We ran BEEF-vdW on In substituting for Ag (site 3 of 3) in Ba6Ag5Ga in C2/m (on 1 of 10 sublattice sites) and found that its DOS near EF (about ±0.4 eV) is 0.786 states/eV per atom. When W2Os4GaSn in P4/mmm is calculated with PBEsol, the DOS near EF (about ±0.4 eV) is 0.716 states/eV per atom and the mixing energy relative to WOs2Ga and WOs2Sn in the P4/mmm structure is 11.06 meV/atom. We ran PBEsol on Pt2CuAl3 in P4/mmm and found that its DOS near EF (about ±0.4 eV) is 0.289 states/eV per atom. We ran HSE06 on Pd3Ni3Sn2 in Pmmm and found that its DOS near EF (about ±0.4 eV) is 0.435 states/eV per atom. We ran r²SCAN on I substituting for Te in MoCu3Te4 in P-43m (on 1 of 16 sublattice sites) and found that its DOS near EF (about ±0.4 eV) is 0.707 states/eV per atom. When a neutral Pd-on-Te antisite in Pd7Te in Fm-3m (32-atom cell) is calculated with optB86b-vdW, the DOS near EF (about ±0.4 eV) is 1.410 states/eV per atom. When a neutral Cu vacancy (4-fold site) in Ca2Cu3ZnGe4 in P-4m2 (30-atom cell) is calculated with PBEsol, the DOS near EF (about ±0.4 eV) is 0.347 states/eV per atom. We ran HSE06 on HfTaB4 in P6/mmm and found that its DOS near EF (about ±0.4 eV) is 0.200 states/eV per atom. When W substituting for Mo (site 1 of 2) in Ta4NbMo2C7 in Cm (on 1 of 6 sublattice sites) is calculated with PBEsol, the DOS near EF (about ±0.4 eV) is 0.384 states/eV per atom. We ran rMS-RPBEl on La substituting for Sr in Ba2SrCa in P4/mmm (1 in 8) and found that its DOS near EF (about ±0.4 eV) is 1.541 states/eV per atom. We ran BEEF-vdW on Bi substituting for Ge in SrMg6Ge2 in P4/mmm (on 1 of 8 sublattice sites) and found that its DOS near EF (about ±0.4 eV) is 0.355 states/eV per atom. We ran r2SCAN+D3(BJ) on Ti3Zn2Ga in C2/m and found that its DOS near EF (about ±0.4 eV) is 0.819 states/eV per atom.